Formula & Symmetry & Case & Functional & Proportion of the equilibrium crystal habit covered by {113} faces [%] \\
\hline
Sr5La5CuNi4O20 & P1 & face: (1 1 3) & r2SCAN & 5 \\